AM05 run on trigonal CaCuAlSb2 in No. 156, (0001)-plane biaxial strain: +1.5%, cell clamped out of plane finished: density of states within about 0.2 eV of the Fermi level = 0.096 states/eV per atom
DFT-PBEsol run on GeSi7C7Sn in P3m1, -0.5% uniaxial strain along [0001] finished: lattice constant a = 3.188 Å, lattice constant c = 21.66 Å, density = 4.110 g/cm³, mean distance to the nearest neighbour = 1.925 Å, shortest distance from C to its first shell of neighbours = 1.832 Å, longest distance from C to its first shell of neighbours = 2.059 Å
DFT-PBEsol run on rhombohedral ordered In0.75Ga0.25P in No. 160 finished: lattice constant a = 4.079 Å, lattice constant c = 40.08 Å, density = 4.643 g/cm³, mean distance to the nearest neighbour = 2.470 Å
r2SCAN+D3(BJ) run on trigonal ordered InSe0.75S0.25 in No. 156 finished: theoretical band gap = 0.9 eV
rev-vdW-DF2 run on monoclinic NaCrO2 in No. 12, in the CuCrO2 lattice finished: net moment = 0.0 μB/atom
r2SCAN+D3(BJ) run on tetragonal K2SrH2Br2 in No. 123 finished: lattice constant a = 4.674 Å, density = 2.446 g/cm³, mean distance to the nearest neighbour = 2.822 Å, shortest distance from Sr to its first shell of neighbours = 2.337 Å, longest distance from Sr to its first shell of neighbours = 2.337 Å
DFT-r2SCAN run on orthorhombic CsCu2Cl3 in No. 63, (001) in-plane biaxial strain of +1.5% finished: longest distance from Cs to its first shell of neighbours = 3.620 Å, strain normal to the (001) plane = -1.206 %
GLLB-SC run on trigonal Mg3Zn3S5Te in No. 156 finished: theoretical smallest direct gap = 1.224 eV
DFT-r2SCAN run on hexagonal HfTaNb2N4 in No. 187, ordered, space group P-6m2, 20% unlike pairs finished: density of states within about 0.4 eV of the Fermi level = 0.254 states/eV per atom, energy relative to the P-6m2 order with 40% unlike pairs = -0.841 meV/atom
DFT-PBEsol run on ReMoS4, 2D sheet finished: mean distance to the nearest neighbour = 2.378 Å, height between the outermost atoms = 3.295 Å, lattice constant a = 3.083 Å, lattice constant b = 5.459 Å, mean distance from the Re site to its 6 nearest neighbours = 2.384 Å
DFT (LDA) run on orthorhombic AlBP2 in No. 51 finished: volume = 18 Å³/atom
PET-OMat-S (machine-learned potential) run on trigonal ordered Sn0.25Si0.75 in No. 156, at 3 gigapascals finished: volume = 23 Å³/atom
DFT-PBEsol run on ordered NbSe0.5Te1.5, 2D sheet, uniaxial ε = +0.8% along the shortest lattice translation finished: work function = 5.1 eV
DFT-PBEsol run on Ca2LaTaO6 in I4/m finished: theoretical band gap = 3.4 eV
DFT-PBEsol run on TiTaC2 in R-3m, +1% uniaxial strain along [0001] finished: lattice constant a = 3.090 Å, lattice constant c = 15.27 Å, density = 9.978 g/cm³, mean distance to the nearest neighbour = 2.185 Å, shortest distance from Ta to its first shell of neighbours = 2.204 Å, longest distance from Ta to its first shell of neighbours = 2.204 Å
DFT-PBE run on tetragonal BiSe3 in No. 123 (remark: doubtful) finished: density of states within about 0.2 eV of the Fermi level = 0.636 states/eV per atom, mean Fermi velocity = 8.950 10⁵ m/s
GW (G0W0@PBE) run on orthorhombic SrCl2 in No. 58 finished: theoretical band gap = 7.9 eV; vs expt.: SrCl2 (Fm-3m): band gap 7.5 eV
DFT-PBE run on orthorhombic Ba3HfTi2O9 in No. 35 finished: hole mass (harmonic mean over directions) = 1.195 m_e
PET-OMat-S (machine-learned potential) run on orthorhombic WMo2 in No. 69, +3% uniaxial deformation along [001] finished: volume = 16 Å³/atom
DFT-PBEsol run on orthorhombic HfNbTi2Si4 in No. 47, (100) in-plane biaxial strain of +0.8% finished: volume = 15 Å³/atom
PBE+D3(BJ) run on NbWS4 in P-6m2, +0.5% biaxial strain in the (0001) plane finished: volume = 18 Å³/atom
revPBE run on spinel ZnIn2O4 in No. 227, +2.4% uniaxial deformation along [001] finished: theoretical band gap = 1.2 eV
PET-MAD-S 1.6 (machine-learned potential) run on WVGeSi3 in Cm finished: shear modulus (Hill average) = 152.9 GPa, Young's modulus (Hill average) = 357.9 GPa, Poisson's ratio (Hill average) = 0.171, longitudinal speed of sound in a polycrystal = 6.884 km/s, transverse speed of sound in a polycrystal = 4.338 km/s, elastic Debye temperature = 599.3 K
DFT-PBEsol run on hexagonal Ba2CuTe3 in No. 174 finished: volume = 47 Å³/atom